Computed values

Calculations on Cu2Ag4ZnO8 (I4/mmm) with PBEsol yield an atomic volume of 14.1 Å³/atom.
With PBEsol, we obtain for Ga2NP (Pmc21) an atomic volume of 15.3 Å³/atom.
Calculations on Be4SeO7 (R3) with r²SCAN yield an atomic volume of 8.5 Å³/atom.
With PET-MAD-S 1.6 (machine-learned potential), we obtain for Pt2CuGa (I4/mmm) an atomic volume of 13.9 Å³/atom.
With r²SCAN, we obtain for Ni3Ti3GeSi2 (P-62m) an atomic volume of 13.2 Å³/atom.
Calculations on cadmium metatantalate (CdTa2O6) (C2/m) with LDA yield an atomic volume of 12.8 Å³/atom.
With r²SCAN, we obtain for Sc2AsTe (R-3m) an atomic volume of 22.9 Å³/atom.
With HSE06, we obtain for GaSi2P (I-42d) an atomic volume of 20.0 Å³/atom.
With LDA+SOC, we obtain for BaCaIrZn6 (P3m1) an atomic volume of 18.2 Å³/atom.
Calculations on Sn3Pd5Cu3 (Cm) with r²SCAN yield an atomic volume of 15.6 Å³/atom.
Calculations on AgZn2F5 (Cmcm) with LDA yield an atomic volume of 12.3 Å³/atom.
With r²SCAN, we obtain for CrW6Mo2 (Immm) an atomic volume of 15.4 Å³/atom.
Calculations on Pt2SSe3 (P21/m) with rVV10 yield an atomic volume of 21.2 Å³/atom.
Calculations on NbWSi2P2 (P4mm) with PET-MAD-S 1.6 (machine-learned potential) yield an atomic volume of 14.6 Å³/atom.
Calculations on Au5Co (P4/mmm) with r²SCAN yield an atomic volume of 16.6 Å³/atom.
With r²SCAN, we obtain for ZnMoN2 (P63/mmc) an atomic volume of 9.8 Å³/atom.